Computed values

| Crystal | System | Method | Remark | Result |
|---|---|---|---|---|
| 2×1-reconstructed (100) face of silicon with each row consisting of identically oriented OH–Si–Si–H dimers | band of the Si-H stretch of SiH bonded to three Si (one mode per cell) at the reacting site before the step O-H* + HfCl4 → O-HfCl3* + HCl, cell area 1.2 nm² | GGA-PBEsol | - | average interatomic distance in the bonds that stretch 1.507 angstrom |
| amorphous SiO2 with 4.1 OH/nm² | band of the O-H stretch of OH bonded to Si (2 modes per cell) at the reacting site before the step O-H* + Si(nPr)(OMe)3 → O-Si(nPr)(OMe)2* + MeOH, cell area 1.5 nm² | r2SCAN+rVV10 | one small patch, and a learned potential made the glass | average interatomic distance in the bonds that stretch 0.959 angstrom; Cartesian interatomic force constant along the bond 50.8 eV/Å² |